Computed values

At the DFT-r2SCAN level, the 10 O atoms (those within 4 Å of the defect) at an O vacancy (charge +2; the missing O was bonded to 1 In, 1 Ga and 2 Zn; nearest metals Zn at 1.9 Å, Ga at 2.4 Å, Zn at 2.5 Å, In at 2.6 Å and Ga at 3.4 Å) in InGaZnO$_4$ with an amorphous structure (remark: not checked against measurements; a learned potential made the glass; includes a lasting rearrangement of the glass; without the cell's charged background, about 0.2 eV higher per unit of positive charge) shows a mean initial-state O 1s binding-energy shift (relative to the same atoms without the defect) of 0.09 eV.